[DFT (PBEsol)] PtPdSi [Cm]: lattice constant a = 6.471 angstrom, length of lattice vector b = 11.20 angstrom, length of lattice vector c = 3.498 angstrom
[r2SCAN meta-GGA] Sr2Pd6BSi [R-3m, rhombohedral], lanthanum at the strontium position, 1 in 8: lattice constant a = 5.907 angstrom, length of lattice vector c = 17.95 angstrom, average distance from the impurity site to the 22 nearest atoms = 3.515 angstrom, relative change in mean atomic volume = -0.050 %
[rVV10] ordered Cd0.5Hg0.5Te [P2_1/c, monoclinic]: lattice constant a = 6.314 angstrom, length of lattice vector b = 6.535 angstrom, length of lattice vector c = 14.67 angstrom
[r2SCAN meta-GGA] Sc3PdGe3 [C2/m, monoclinic]: lattice constant a = 10.20 angstrom, length of lattice vector b = 4.088 angstrom, length of lattice vector c = 13.14 angstrom, density = 5.907 g/cc, average distance from each atom to its closest neighbor = 2.632 angstrom, β (conventional cell) = 109.5 deg
[r2SCAN meta-GGA] K2Pt [Fm-3m, cubic]: lattice constant a = 7.547 angstrom
[r2SCAN meta-GGA] Mg4Au3Cu [R-3m, rhombohedral]: lattice constant a = 4.570 angstrom, length of lattice vector c = 22.50 angstrom, density = 9.200 g/cc, average distance from each atom to its closest neighbor = 2.763 angstrom, minimum nearest-neighbour distance = 2.723 angstrom
[r2SCAN+D3(BJ)] TiGeSe6 [P-1, triclinic]: lattice constant a = 3.567 angstrom, length of lattice vector b = 6.864 angstrom, length of lattice vector c = 16.11 angstrom
[r2SCAN meta-GGA] BaFeAl3 [Pm-3m, cubic]: lattice constant a = 4.686 angstrom
[DFT (PBEsol)] LiFe3C [Pm-3m, cubic]: lattice constant a = 3.733 angstrom, density = 5.951 g/cc, average distance from each atom to its closest neighbor = 2.021 angstrom, average distance from Li to its 12 nearest neighbors = 2.640 angstrom
[r2SCAN meta-GGA] BaScO3 [Pm-3m, cubic], tin at the scandium position, 1 in 8: lattice constant a = 4.171 angstrom, average distance from the impurity site to the 6 nearest atoms = 2.061 angstrom, relative change in mean atomic volume = -0.288 %
[r2SCAN meta-GGA] RuPtAl2 [P4/mmm, tetragonal], nickel at the platinum position, 1 in 8: lattice constant a = 4.172 angstrom, length of lattice vector c = 3.095 angstrom, average distance from the impurity site to the 8 nearest atoms = 2.550 angstrom, relative change in mean atomic volume = -1.000 %
[r2SCAN meta-GGA] MgLa3Pt2AuIn2 [Amm2, orthorhombic]: lattice constant a = 4.159 angstrom, length of lattice vector b = 13.53 angstrom, length of lattice vector c = 7.775 angstrom
[r2SCAN meta-GGA] Rh4Pd [Immm, orthorhombic]: lattice constant a = 2.704 angstrom, length of lattice vector b = 3.812 angstrom, length of lattice vector c = 13.53 angstrom, density = 12.34 g/cc, average distance from each atom to its closest neighbor = 2.668 angstrom, average distance from Rh to its 12 nearest neighbors = 2.698 angstrom
[HSE06 hybrid DFT] Fr4AuBr3 [Cmmm], Cu substituting for Au, 1 in 4: lattice constant a = 10.65 angstrom, length of lattice vector b = 15.03 angstrom, length of lattice vector c = 5.311 angstrom, average distance from the impurity site to the 6 nearest atoms = 3.781 angstrom, relative change in mean atomic volume = 0.286 %
[r2SCAN meta-GGA] Sr2CuNi3P4 [P-4m2, tetragonal]: lattice constant a = 4.084 angstrom, length of lattice vector c = 9.430 angstrom
[r2SCAN meta-GGA] zinc-blende HgSe, beryllium at the mercury position, 1 in 16: lattice constant a = 6.113 angstrom, average distance from the impurity site to the 4 nearest atoms = 2.287 angstrom, relative change in mean atomic volume = -3.364 %